First-principles data

Al2SiO (space group I-42d)
functional: r²SCAN
density of states within about 0.2 eV of the Fermi energy: 0.056 states/eV per atom

HgCdSn2Se4 (space group C2/m)
functional: r2SCAN+rVV10
density of states within about 0.2 eV of the Fermi energy: 0.213 states/eV per atom

Hf2ZrCN2 (space group I4mm)
functional: vdW-DF3-opt1
density of states within about 0.2 eV of the Fermi energy: 0.246 states/eV per atom

WMoRh2 (space group I4/mmm)
functional: LDA (VWN)+SOC
density of states within about 0.2 eV of the Fermi energy: 0.518 states/eV per atom
average v_F: 6.657 10⁵ m/s

YB (space group R-3m)
functional: LDA
density of states within about 0.2 eV of the Fermi energy: 0.804 states/eV per atom
average v_F: 3.213 10⁵ m/s

PdNiIn2 (space group Fm-3m)
functional: PBEsol
density of states within about 0.2 eV of the Fermi energy: 0.394 states/eV per atom
average v_F: 8.801 10⁵ m/s
G_Hill: 33.94 GPa
Young's modulus E in the Hill approximation: 94.09 GPa
elastic constant C11: 157.5 GPa
elastic constant C12: 127.5 GPa

Ir2PtNi (space group I-4m2), +1.5% biaxial strain in the (001) plane, other dimensions held
functional: r²SCAN
density of states within about 0.2 eV of the Fermi energy: 1.188 states/eV per atom
average v_F: 3.359 10⁵ m/s
strain-induced change in total energy: 13.13 meV per atom
average in-plane normal stress (+ tensile, − compressive): 9.742 GPa

Ti3WRu4 (space group P4/mmm)
functional: HSE06
density of states within about 0.2 eV of the Fermi energy: 0.346 states/eV per atom

MgZrZn2 (space group Amm2)
functional: r²SCAN
density of states within about 0.2 eV of the Fermi energy: 0.536 states/eV per atom
average v_F: 4.151 10⁵ m/s
isotropically averaged Drude plasma energy: 3.934 eV
direction-averaged ρλ: 15.76 10⁻¹⁶ Ω m²

Ti3B2 (space group P4/mbm), on the lattice of V3B2
functional: PBEsol
density of states within about 0.2 eV of the Fermi energy: 0.919 states/eV per atom

NbS (space group P-6m2)
functional: GAM
density of states within about 0.2 eV of the Fermi energy: 0.661 states/eV per atom
average v_F: 5.682 10⁵ m/s
isotropically averaged Drude plasma energy: 6.360 eV
ω_p (basal plane): 5.753 eV
ħω_p,c: 7.426 eV
direction-averaged ρλ: 7.418 10⁻¹⁶ Ω m²

Y2CuZnP2O2 (space group P-4m2)
functional: r2SCAN+rVV10
density of states within about 0.2 eV of the Fermi energy: 0.216 states/eV per atom

HfMnAu4 (space group P4/mmm), at 8 GPa
functional: r²SCAN
density of states within about 0.2 eV of the Fermi energy: 0.345 states/eV per atom
spin polarization near the Fermi level: 14.46 %
largest local magnetic moment (spin contribution): 4.247 Bohr magnetons

Ta2NbWO6 (space group R3)
functional: r²SCAN
density of states within about 0.2 eV of the Fermi energy: 0.598 states/eV per atom

HfIrPtAu (space group Pmmm)
functional: optB88-vdW
density of states within about 0.2 eV of the Fermi energy: 0.123 states/eV per atom

LaTi2CoPd (space group I4mm)
functional: vdW-DF-cx
density of states within about 0.2 eV of the Fermi energy: 0.790 states/eV per atom

V2Te (space group I4/mmm)
functional: MS2
density of states within about 0.2 eV of the Fermi energy: 1.145 states/eV per atom
average v_F: 2.926 10⁵ m/s

WMoRh6 (space group P-6m2)
functional: PBEsol
density of states within about 0.2 eV of the Fermi energy: 0.775 states/eV per atom
G_Hill: 157.1 GPa
Young's modulus E in the Hill approximation: 403.9 GPa
elastic constant C11: 528.5 GPa
elastic constant C12: 192.1 GPa
elastic constant C13: 201.6 GPa

MnIrRhSn (space group Pmmm)
functional: PBEsol+SOC
remark: not the ground state
density of states within about 0.2 eV of the Fermi energy: 0.629 states/eV per atom
largest local magnetic moment (spin contribution): 3.610 Bohr magnetons
maximum absolute site-resolved orbital moment m_orb: 0.052 Bohr magnetons

Au2Cu2SnSb (space group I4mm), -1% biaxial strain in the (001) plane
functional: r2SCAN-L
density of states within about 0.2 eV of the Fermi energy: 0.319 states/eV per atom

BaAgAl6 (space group P4/mmm)
functional: r2SCAN+SOC
density of states within about 0.2 eV of the Fermi energy: 0.276 states/eV per atom

AuZn (space group P-6m2), on the lattice of AuAl
functional: PBEsol
density of states within about 0.2 eV of the Fermi energy: 0.391 states/eV per atom

MnCo5Ni2 (space group I4/mmm)
functional: WC
density of states within about 0.2 eV of the Fermi energy: 1.192 states/eV per atom
spin polarization near the Fermi level: -34.05 %
largest local magnetic moment (spin contribution): 2.779 Bohr magnetons

CoAg5 (space group Cmmm)
functional: LDA
remark: not the ground state
density of states within about 0.2 eV of the Fermi energy: 1.122 states/eV per atom
spin polarization near the Fermi level: -74.50 %
largest local magnetic moment (spin contribution): 1.568 Bohr magnetons